DFT results

Task: estimate the r2SCAN with semicore states result for an O atom (bonded to 1 In and 2 Ga at 1.84 to 2.12 Å) in amorphous In-Ga-Zn-O (In:Ga:Zn = 1:3:2) (no defects, quench #2) (remark: such values missed their lab check; a learned potential made the glass).
Answer: ¹⁷O quadrupolar coupling constant C_Q 5.66 MHz

Q: What does r2SCAN+rVV10 give for the reaction Zr* + F* + Ga(NMe2)3(g) → Zr(NMe2)* + GaF(NMe2)2(g) at the added Zr atom (originally bonded to 6 F) on β-ZrF<sub>4</sub>(100) with one ZrF<sub>4</sub> adunit (1.54 nm² slab cell) (remark: not checked against measurements)?
A: The reaction energy for uptake of the ligand is 0.01 eV.